ruthenium (Fm-3m), isotropic in-plane tensile strain, (110) orientation, out-of-plane lattice spacing optimized; r2SCAN; strain normal to the plane (at 0.8% biaxial strain): -0.4 %; strain normal to the plane (at 2% biaxial strain): -1.1 %